Simulation summary

With LAK on r2SCAN geometries, we obtain for InSb (F-43m) with Si on 3.12% of the In sites (4.5×10²⁰ cm⁻³) (periodic array of neutral dopants, at the undoped r2SCAN+rVV10 lattice, no spin-orbit coupling) (remark: the same calculation in HSE06 missed its lab check; the sampled k-points may miss some valleys) a rise of the absorption edge (undoped host with as many electrons in jellium) of 0.930 eV, an optical effective mass (undoped host with as many electrons in jellium) of 0.185 m_e and a unscreened plasma energy (undoped host with as many electrons in jellium) of 1.83 eV.
Calculations on the reaction TiCl4 → TiCl3* + Cl* (dissociative adsorption) on bare Re(0001) (1.05 nm² cell) with r2SCAN+rVV10 (remark: not checked against measurements; other bonds change too) yield a reaction energy (from the separated reactants to the product) of -3.00 eV.
With r2SCAN+rVV10, we obtain for the reaction SiH3* → SiH2* + H* (decomposition of an adsorbed fragment; the group's H moves to a surface Si atom that is three or more bonds from its site, and its Si atom bonds to a surface Si atom that is two bonds from its site) at the two atoms of one dimer (Si-SiH3 and Si-H) on otherwise clean Si(001) surface in its 2×1 reconstruction under −1.5% in-plane strain (2.29 nm² simulation cell) (remark: a bare dimer is flat rather than buckled in some state; its electronic state is in doubt) a zero-point correction to the activation barrier of -0.10 eV.
Calculations on Ge–Si bond oxidation in Ge(SiH₃)(OH)₂-SiH₃ (SiGe model cluster) by aqueous HO₂⁻ (with 2 extra water molecules treated explicitly, 1 mol L⁻¹ etchant, oxidation via a multistep mechanism) with LC-ωPBE-D3(BJ)/SMD//B3LYP-D4 (remark: this method missed its lab check; ωB97M-V's barriers for Ge and SiGe are far above those from measured etch rates) yield a Gibbs energy barrier at 25 °C (largest rise from the reactants or any minimum reached first, even off the path) of 62.9 kJ/mol.